DFT results

At the r2SCAN level, ZrO2 in Pca21 (polar orthorhombic structure, axes b < c < a, in tension along [001], other stresses relaxed) shows a stiffness of the softest long-wavelength acoustic mode at a tensile strain of 7.5% of 42.5 GPa.

At the r2SCAN level, NiSi2 in Fm-3m (fluorite-type structure, in shear on (001) along [110], other stresses relaxed) shows a minimum acoustic wave modulus ρv_min² (24.5% shear strain) of 16.8 GPa.